Pd₂IrLa₃Mg₃ in P-62m by PET-OMat-S (machine-learned potential) => C44 29.88 GPa, Poisson's ratio from the Hill-averaged bulk and shear moduli 0.348, polycrystalline longitudinal elastic wave velocity v_l 3.618 km s⁻¹, transverse elastic wave velocity in the polycrystal 1.745 km s⁻¹, Debye temperature from elastic constants 203.1 K